Calculations on a 2D sheet of tetradymite-type Bi2Se2Te (3 ML) with HSE06@PBE yield a conduction band minimum below the vacuum level of 4.62 eV. With DFT-PBE, we obtain for the (100) surface of Ag2Na2OTe (space group Cmm2) (8.2 Å film) a conduction band minimum below the vacuum level of 2.20 eV.